DFT results

Task: estimate the LDA result for PbSnSSe (space group P2/m) (-1% uniaxial strain along [100]).
Answer: volume 25.7 Å³/atom

Q: What does PBEsol give for Co2Ge2Si (space group P-3m1) (remark: without LO-TO splitting)?
A: The highest zone-center phonon is 334 cm-1.

Q: What does rVV10 give for H2HgNCl (space group Pmma) (+0.5% [010] uniaxial strain)?
A: The energy relative to the unstrained cell is 0.024 meV/atom and the uniaxial stress, positive in tension is 0.102 GPa.

Q: What does GW (G0W0 from r2SCAN) give for CsKRb2Li4Te4 (space group I4mm)?
A: The calculated band gap is 3.88 eV.

Task: estimate the r2SCAN+D4 result for In3Ga2P2Sb3 (space group R3m) (uniaxially strained by +1% along [0001], zero transverse strain).
Answer: energy relative to the unstrained cell 1.016 meV/atom and uniaxial stress, positive in tension 1.129 GPa

Q: What does PBEsol give for IrLiIn2 (space group Fm-3m)?
A: The density of states within about 0.2 eV of the Fermi level is 0.364 states/eV per atom, the mean Fermi velocity is 8.957 10⁵ m/s, the Drude plasma energy (mean over directions) is 6.952 eV and the resistivity times mean free path, ρλ (mean over directions) is 9.605 10⁻¹⁶ Ω m².

Q: What does r2SCAN+D3(BJ) give for BeS (space group P-3m1) (at the lattice parameters of BeSe)?
A: The calculated smallest direct gap is 4.915 eV.

Q: What does HSE06 give for Y6InSnC2 (space group Fm-3m)?
A: The density of states within about 0.2 eV of the Fermi level is 0.260 states/eV per atom, the shear modulus (Hill average) is 72.03 GPa, the Young's modulus (Hill average) is 168.9 GPa, the elastic constant C11 is 190.9 GPa, the elastic constant C12 is 33.52 GPa and the elastic constant C44 is 67.90 GPa.

Q: What does HSE06 give for Cs2Sr2BiAs (space group P4mm)?
A: The calculated band gap is 1.45 eV.

Task: estimate the AM05 result for BaTe3 (space group P-421m).
Answer: calculated band gap 0.69 eV

Q: What does r2SCAN give for K2NaLiZn2S4 (space group C222)?
A: The volume is 21.8 Å³/atom.

Task: estimate the WC result for AuCuGa2Te4 (space group I-42m).
Answer: volume 28.2 Å³/atom

Task: estimate the HSE06 result for Ca2RuGaN (space group P4/mmm).
Answer: formation energy -0.47 eV/atom

Q: What does r2SCAN give for Hf3SnO8 (space group I-42m)?
A: The lowest optical phonon at the zone centre (negative if imaginary) is 42.20 cm⁻¹, the mean electronic relative permittivity is 4.671, the long-wavelength refractive index (mean over directions) is 2.161 and the birefringence (extraordinary less ordinary index) is -0.095.

Task: estimate the MS0 result for SnHfO3 (space group Pm-3m).
Answer: volume 13.8 Å³/atom

Task: estimate the TM result for MgHf2O5 (space group Cmcm).
Answer: formation energy -3.38 eV/atom

Q: What does LDA give for pyrochlore-type In2Si2O7?
A: The formation energy is -2.61 eV/atom.

Q: What does PBEsol give for RbB3S5 (space group P1)?
A: The bulk modulus is 22 GPa.

Q: What does rVV10 give for Pt2Se3Te (space group P3m1) (-2% [1-100] uniaxial strain)?
A: The volume is 22.8 Å³/atom.

Task: estimate the HSE06 result for V3Pd4 (space group P6/mmm).
Answer: formation energy -0.23 eV/atom

Task: estimate the optPBE-vdW result for Cs2NaHgF6 (space group Fm-3m) (at 4 GPa).
Answer: lowest optical phonon at the zone centre (negative if imaginary) 75.32 cm⁻¹

Q: What does r2SCAN give for Cd2Mg2ZnSe5 (space group R3m) (remark: without LO-TO splitting)?
A: The highest zone-center phonon is 319 cm-1.

Q: What does vdW-DF3-opt2 give for MgYCu2Ga2 (space group P-3m1) (at the lattice parameters of MgYIr2Ga2)?
A: The calculated band gap is 0.00 eV.

Task: estimate the HSE06 result for YZn3Sb3 (space group P63/mmc).
Answer: calculated smallest direct gap 0.683 eV

Task: estimate the r2SCAN+D3(BJ) result for ClF (space group P21/c) (remark: without LO-TO splitting).
Answer: highest zone-center phonon 692 cm-1

Task: estimate the PBEsol result for Be2Cd2STe3 (space group P-4m2) (remark: without LO-TO splitting).
Answer: highest zone-center phonon 464 cm-1

Task: estimate the HSE06 result for zinc-blende CdTe (space group F-43m) (+4.5% shear strain between [001] and [110]).
Answer: lowest optical phonon at the zone centre (negative if imaginary) 134.2 cm⁻¹

Task: estimate the r2SCAN result for Mg2NiSi (space group P63/mmc).
Answer: density of states within about 0.2 eV of the Fermi level 0.326 states/eV per atom

Task: estimate the GFN1-xTB (tight binding) result for Ga3AlPAs3 (space group Pmm2).
Answer: volume 23.1 Å³/atom

Q: What does PET-OMat-S (machine-learned potential) give for RbBrF6 (space group R-3m) (+1.5% biaxial strain in the (10-10) plane)?
A: The energy relative to the unstrained cell is 0.557 meV/atom and the mean in-plane stress, positive in tension is 0.335 GPa.

Task: estimate the r2SCAN result for Ga3Al2N2As3 (space group R3m) (remark: without LO-TO splitting).
Answer: highest zone-center phonon 692 cm-1

Task: estimate the HSE06+BSE result for CsRbCaCl4 (space group I4mm) (+2.4% equibiaxial strain in (001)).
Answer: binding energy of the lowest direct exciton 1.099 eV, energy of the lowest bright exciton 5.217 eV and refractive index at 589 nm with excitons 1.734